Au2In2BiSb (P-4m2), +2% biaxial strain in the (001) plane by r2SCAN+SOC -> electronic DOS in a window of about ±0.2 eV centered on the Fermi energy 0.373 states/eV per atom, energy difference ΔE with respect to the unstrained lattice 6.329 meV/atom, average in-plane normal stress (+ tensile, − compressive) 1.770 GPa
tetragonal TiPtCu (P4/nmm, no. 129) by LDA (VWN) -> electronic DOS in a window of about ±0.2 eV centered on the Fermi energy 0.423 states/eV per atom
orthorhombic Sc2HfS4 (Cmmm, no. 65) by PBEsol+SOC -> electronic DOS in a window of about ±0.2 eV centered on the Fermi energy 0.409 states/eV per atom
orthorhombic ScZnGaSi (Pmmm, no. 47), on the lattice of ScZnGaAl by SCAN -> electronic DOS in a window of about ±0.2 eV centered on the Fermi energy 0.421 states/eV per atom
orthorhombic Mn3HgS3Te (Pmm2, no. 25) by PBEsol+SOC (remark: not the ground state) -> electronic DOS in a window of about ±0.2 eV centered on the Fermi energy 0.262 states/eV per atom, maximum site-projected spin moment 4.351 μB, max. abs. orbital moment on a single atom 0.018 μB
SrAgLiSi2 (I-4m2) by r2SCAN+SOC -> electronic DOS in a window of about ±0.2 eV centered on the Fermi energy 0.329 states/eV per atom
tetragonal LuYRu2Si2 (P4mm, no. 99) by r²SCAN -> electronic DOS in a window of about ±0.2 eV centered on the Fermi energy 0.543 states/eV per atom, isotropically averaged Drude plasma energy 3.431 eV, ab-plane unscreened plasma frequency 3.473 eV, Drude plasma energy ħω_p along the c axis 3.345 eV, ρ × λ (directional average) 16.67 10⁻¹⁶ Ω m², product of resistivity and electron mean free path in the ab plane 16.14 10⁻¹⁶ Ω m²
tetragonal TaCu2Al (P4/mmm, no. 123) by HSE06 (remark: doubtful) -> electronic DOS in a window of about ±0.2 eV centered on the Fermi energy 0.396 states/eV per atom, average vF 7.310 10⁵ m/s